1. BiCuMg30O32 (space group P4/mmm), (100) surface: DFT (r2SCAN) (remark: may be polar) specific surface energy 0.9 J m-2
2. Ag2HgSiO4 (space group Fmm2), (100)-oriented surface: DFT (r2SCAN) specific surface energy 0.5 J m-2
3. CaSn2O4 (space group Imma), (011)-oriented surface: DFT (r2SCAN) (remark: may be polar) specific surface energy 1.0 J m-2
4. MnGe2 (space group I4/mcm), (101)-oriented surface: DFT (r2SCAN) specific surface energy 0.9 J m-2
5. CdZn2Te3 (space group Cc), (33-1)-oriented surface: r²SCAN+rVV10 specific surface energy 0.4 J m-2
6. BaRhSn4 (space group Pmma), (101)-oriented surface: DFT (r2SCAN) specific surface energy 0.3 J m-2
7. Rb2S2 (space group P-62m), (0001)-oriented surface: r²SCAN+rVV10 (remark: may be polar) specific surface energy 0.4 J m-2
8. CF4 phase II, (201)-oriented surface: r²SCAN+rVV10 specific surface energy 0.1 J m-2
9. Sc2Pd3Ga (space group P-3m1), (10-13)-oriented surface: DFT (r2SCAN) specific surface energy 1.3 J m-2
10. Ti3ZnO (space group P4/mbm), (110)-oriented surface: DFT-PBEsol specific surface energy 1.8 J m-2
11. Sb2O2Se (space group I4/mmm), (001) surface: DFT (r2SCAN) (remark: may be polar) specific surface energy 1.0 J m-2
12. TaNb2C2 (space group C2/c), (010) surface: DFT (r2SCAN) specific surface energy 3.0 J m-2
13. Ba2ZnS3 (space group Pnma), (001)-oriented surface: DFT (r2SCAN) specific surface energy 0.5 J m-2
14. InTe (space group I4/mcm), (310)-oriented surface: DFT-PBEsol specific surface energy 0.2 J m-2
15. Ta2Fe3Ga (space group P63/mmc), (0001)-oriented surface: DFT (r2SCAN) specific surface energy 2.7 J m-2
16. Ca6Al7O16F (space group I-42d), (310)-oriented surface: DFT (r2SCAN) specific surface energy 1.2 J m-2
17. KSrCu2Te4 (space group I4mm), (103)-oriented surface: r²SCAN+rVV10 specific surface energy 0.5 J m-2
18. Ca2Rh12Sb7 (space group P-6), (0001) surface: DFT (r2SCAN) specific surface energy 1.4 J m-2
19. Sc2SbTe (space group P63/mmc), (10-10) surface: r²SCAN+rVV10 specific surface energy 0.9 J m-2
20. AgAsO2 (space group C2), (20-1)-oriented surface: DFT (r2SCAN) specific surface energy 0.5 J m-2
21. Na2Ga2GeS6 (space group Fdd2), (130)-oriented surface: DFT (r2SCAN) (remark: perhaps lowered by a distortion) specific surface energy 0.6 J m-2
22. SrGe6N8 (space group Imm2), (110) surface: DFT (r2SCAN) (remark: may be polar) specific surface energy 1.9 J m-2
23. PdIn (space group Pm-3m), (211) surface: DFT (r2SCAN) specific surface energy 1.0 J m-2
24. PbMn2Cl6 (space group P-31m), (21-31) surface: r²SCAN+U+rVV10 specific surface energy 0.4 J m-2